hexagonal La2O3, Sr–H defect pair (Sr_La–H_i), charge -1, spin 1/2, about Cs symmetry, nucleus: La with 7 O at 2.32 to 2.81 Å, 4.76 Å from the atom with the most spin; HSE06 (remark: this charge is never the stable one; the isotropic part lacks core polarization); eigenvalue of the ¹³⁹La hyperfine interaction tensor with the smallest absolute value 19.1 MHz; principal ¹³⁹La hyperfine coupling of second-largest magnitude 19.2 MHz; ¹³⁹La A-tensor principal component (largest in magnitude) 29.6 MHz
amorphous gallium-zinc oxide (1:2 Ga:Zn), O atom (bonded to 1 Ga and 3 Zn; 3.46 Å from the defect) at interstitial H (charge -1; as a hydroxyl; nearest metals Ga at 2.4 Å, Zn at 2.4 Å, Zn at 2.5 Å, Zn at 2.6 Å and Zn at 2.7 Å); LAK on r²SCAN geometries (remark: such values missed their lab check; a learned potential made the glass; metals trap two of the electrons, and in HSE06 such forms are almost never as stable as charge +1); ¹⁷O quadrupole coupling constant (C_Q) 1.75 MHz
the reaction Co(CH3CH(CH3)NC(CH3)NC(CH3)CH3)* → Co* + CH3CH(CH3)NC(CH3)NC(CH3)CH3* on Co/Si-terminated CoSi(100); r²SCAN+rVV10//rev-vdW-DF2 (remark: the same calculation in rev-vdW-DF2 missed its lab check; the energy of spin polarization is rev-vdW-DF2's; the path may rise further; only an estimate, as no saddle converged; the slab's lower magnetic state isn't used); activation energy from the adsorbed reactant 1.15 eV
gas-phase negative ion formation via e⁻ + SeCl(NiPr2) → Se(NiPr2)⁻ + Cl; PBE0-D3(BJ)//ωB97X-D3(BJ) (remark: not checked against measurements); thermodynamic energy threshold E_thr at 0 K 1.33 eV
SrO-terminated, hydroxylated and reconstructed tetragonal SrTiO3(001) surface with two-Sr-bridging OH and lattice OH, after exchanging 6.6 OH per nm² for Cl, 1.21 nm² cell; rev-vdW-DF2//r²SCAN+rVV10 (remark: a rebuilt layer, which a real surface needn't reach); modification-induced vacuum level shift, measured against the potential deep inside the slab 2.46 eV
o-ZrO2 (Pca2_1) anion-doped with Se on 1.56% of the anion sublattice, stress-free, Zr32O63Se cell, lowest unconstrained path found for polarization reversal in 32 formula units; r²SCAN+rVV10 (remark: not checked against measurements); barrier height for polarization switching 37.3 meV per formula unit
cyclo[CCHCHCHCH] adsorbed on Si-terminated NiSi2(111) precovered with 5.2 CH3 per nm², 1.15 nm² cell; optB88-vdW//rev-vdW-DF2 (remark: the same calculation in rev-vdW-DF2 missed its lab check on clean surfaces); formation energy (reference species: CH4(g), H2(g)) 6.06 eV; ΔΔE_ads vs. clean surface (positive = weaker binding) 0.54 eV
surface reaction CH3CH2I* → CH2CH2I* + H* on the (111) face of rhodium at an initial methylcyclopentadienyl (MeCp) coverage of 1.9 nm⁻², 1.57 nm² cell; harmonic transition-state theory on RPBE//rev-vdW-DF2 (remark: only an estimate, as no saddle converged; may be too fast, as any rise to the separated fragments isn't counted; a reactant or product has no intact minimum; further bonds break past the saddle; the reactant is unbound in this method, so this means little); lg(k_fwd/s⁻¹) at 200 °C 0.0; lg(k_fwd/s⁻¹) at 300 °C 2.2; lg(k_fwd/s⁻¹) at 400 °C 3.7
wurtzite ZnO with Be on 8.33% of the cation sites, (0001) film at -3% biaxial strain, one quasi-random Zn44Be4O48 cell, lowest unconstrained path found for polarization reversal in 48 formula units; LDA (remark: not checked against measurements); barrier height for polarization switching 76.3 meV per formula unit
atomic H adsorbed on Al-terminated θ-CuAl2(001) precovered with 2.2 Me-amd per nm², 1.83 nm² cell, Me-amd: N,N'-dimethylacetamidinate; r²SCAN+rVV10//rev-vdW-DF2 (remark: the same calculation in rev-vdW-DF2 missed its lab check on clean surfaces; the layer has a lower arrangement that the search missed; the clean surface's cell may differ in width); ΔΔE_ads vs. clean surface (positive = weaker binding) -0.19 eV
aqueous cleavage of the Si-O bond of SiH(SiH3)2-OH (a cluster model of silicon) by OH⁻, 3 further explicit waters, etchant at 1 mol/L, associative path; ωB97M-V/SMD//B3LYP-D4 (remark: this method missed its lab check); gas-phase electronic energy component of the Gibbs free energy of activation at 25 °C 47.4 kJ/mol; solvation contribution to the Gibbs free energy of activation (implicit solvent, 25 °C) -5.6 kJ/mol; ΔZPE term of the free-energy barrier ΔG‡ at 25 °C -1.3 kJ/mol; thermal enthalpy component of the free energy barrier at 25 °C -4.3 kJ/mol; activation entropy term −TΔS‡ at 25 °C 12.2 kJ/mol
interstitial H near the interface of SiO2 on Si0.5Ge0.5(001) strained to Si, 8.6 Å into the Si0.5Ge0.5 from interface 1, bonded to 1 Ge + 1 Si at charge +1, bonded to 1 Si at charge -1; HSE06 (remark: one site in one model; includes a wider rearrangement of the stack; this method missed its lab check); effective Hubbard correlation energy U of the defect at charge 0 -0.61 eV
H/Si0.5Ge0.5(100)-(2×1) at a coverage of one H on each dimer atom, etch step Cl2(g) → Cl (on a further Si) + Cl (on the site's neighbour Si), with the surface's Si-Si parted, and Si-H formed (the first reaction of Cl2 near the Si-Si back bond of (*GeH)(*Si)2SiH), near the site: one Si that starts bonded to Si at 2.35, Ge at 2.38, Ge at 2.40 and Ge at 2.41 Å, 1.22 nm² cell; rev-vdW-DF2//r²SCAN+rVV10 (remark: not checked against measurements; one random arrangement of the alloy); adsorption energy ΔE_ads of the unreacted species (more negative = more strongly bound) -0.35 eV; E_rxn (product minus isolated reactants) -1.80 eV
beta-Ga2O3, Hf–Li defect pair (Hf_Ga–Li_Ga), charge 0, spin 1/2, on the Ga site with 6 O at a mean 2.00 Å and the Ga site with 6 O at a mean 2.00 Å, about C1 symmetry, nucleus: O with 2 Ga at 1.80 to 1.81 Å and 1 Li at 1.98 Å, 2.91 Å from the atom with the most spin; DD-PBE0 on HSE06 geometries; isotropic ¹⁷O hyperfine constant A_iso -8.69 MHz; A_dip(¹⁷O) (A∥ = A_iso + 2A_dip) -5.48 MHz; ¹⁷O quadrupolar coupling constant C_Q 5.79 MHz; atomic spin population (Voronoi partitioning) 0.030 electrons
cubic In2O3, Se substitutional on O (Se_O), net spin 1 μB at charge +3 and 0 μB at charge +2, in a metastable form at charge +3; DD-r²SCAN (remark: it has rearranged away from the named sites; one charge is never the lowest (negative U); from an extrapolated curve; such barriers missed their lab check, and real ones can be far lower); classical barrier to electron trapping by the defect in charge state +3, from configuration-coordinate curves 0.87 eV
fluorinated wurtzite ZnO(10-10), with 11.9 F per nm², ligand transfer F* + SiBr(CH3)3 → Br* + SiF(CH3)3, which hands Br to a top Zn atom (originally bonded to 4 F and 1 O), 1.34 nm² cell; r²SCAN+rVV10 (remark: not checked against measurements; the surface is metastable, as it has a lower form); adsorption energy E_ads prior to reaction, with negative values for exothermic adsorption -0.73 eV; overall reaction energy, separated reactants to separated products -1.14 eV; ΔE from separated reactants to adsorbed products, prior to desorption -1.34 eV; product desorption energy 0.20 eV